Within DFT-HSE06, the yttrium–strontium complex (Y_La–Sr_La) in A-type La2O3 (spin-1/2 center with charge 0 and roughly C1 symmetry) (remark: a lower, rearranged state exists) is found to have a total net spin on lanthanum atoms of 0.00 electrons, a total net spin on oxygen atoms of 1.02 electrons, a total net spin on strontium atoms of -0.01 electrons and a total net spin on yttrium atoms of -0.01 electrons.